DFT results

At the r2SCAN+rVV10 level, a 6-atom W cluster on bare rutile TiO2(110) (lowest form found, unreacted with the surface) (remark: this method missed its lab check; depends on the slab's thickness) shows an energy per atom relative to the bulk metal of 2.48 eV and a binding energy per atom against free atoms (positive if bound) of 5.88 eV.

At the rev-vdW-DF2 level, an adsorbed rhenium cluster of 4 atoms on single-layer MoTe2 (putative global minimum, unreacted with the surface) (remark: the same calculation in r2SCAN+rVV10 missed its lab check; rests on an intact structure that is metastable against reacting with the surface) shows an energy per atom relative to the bulk metal of 3.71 eV, a binding energy per atom against free atoms (positive if bound) of 4.37 eV and an energy to split into adsorbed clusters of 2 and 2 atoms of 4.79 eV.